Calculated properties

## (111)-oriented CaSnSe2 surface in P4/mmm
r2SCAN+rVV10 results
surface energy γ: 0.56 J/m^2